Simulation summary

| crystal | symmetry | case | theory | result |
|---|---|---|---|---|
| PrPt5 | P6/mmm | - | GGA-PBEsol | net magnetic moment μ 0.32 μB per atom |
| orthorhombic Ga2AlSb2As | #44 | - | r²SCAN | calculated minimum direct band gap 0.985 eV |
| rhombohedral CuGaSn2O6 | #146 | - | HSE | ΔE_f -1.42 eV/atom |
| tetragonal HfNbCu | #129 | - | HSE | mean atomic volume 17.3 A^3/atom |
| monoclinic tin sesquioxide | #12 | -1% biaxial strain in the (001) plane | r2SCAN+D3(BJ) | mean atomic volume 15.5 A^3/atom |
| Mo2Si3C5 | R3m | -0.5% uniaxial strain along [0001] | r²SCAN | unit cell dimension a 3.103 Å; lattice parameter c 40.72 Å; crystallographic density D_x 4.932 g/cm^3; nearest-neighbor distance averaged over all atoms 1.916 Å; shortest bond length from Si to its first coordination sphere 1.874 Å; distance from Si to its farthest first-shell neighbor 1.943 Å |
| orthorhombic RuRh3 | #47 | - | BEEF-vdW | lowest ω_opt(Γ) (< 0 if imaginary) 140.8 cm-1 |
| Hg5S2Se2Te | R3m | - | PET-OMat-S+D3(BJ) (machine-learned potential) | C44 10.78 GPa; ν_H 0.374; longitudinal wave velocity of the polycrystalline aggregate 2.880 km/s; aggregate shear-wave velocity V_S 1.290 km/s; Θ_D (elastic) 140.9 K |